First-principles data

Within r2SCAN+rVV10, the reaction O-Zr(MeCp)2(OMe)* + H2O → O-Zr(MeCp)2(OH)* + MeOH (co-reactant's ligand exchange; following O-H* + Zr(MeCp)2Me(OMe) → O-Zr(MeCp)2(OMe)* + CH4; the grafted Zr is bonded to one O of the surface) on α-cristobalite SiO2(101) with 4.9 single silanols per nm² (1.63 nm² cell) is found to have a Hirshfeld charge of the reacting H atom (at the transition state) of 0.08 e, a highest occupied level of the slab (after the step, with any gaseous product gone, relative to vacuum) of -5.62 eV, a lowest unoccupied level of the slab (after the step, with any gaseous product gone, relative to vacuum) of -1.36 eV and a change in the cell's outward dipole (after the step, with any gaseous product gone, from the surface before the step) of -0.02 e Å.